r2SCAN+rVV10 run on uncovered (111) face of copper, F atom (bonded to 3 Cu of the surface) of adsorbed atomic F, coverage 1.14 per nm² finished: minimum F–Cu bond distance to the substrate = 2.05 angstrom, maximum bond length r_max(F–Cu_surf) = 2.07 angstrom, vertical distance above the highest heavy atom of the adsorbate-free surface = 1.4 angstrom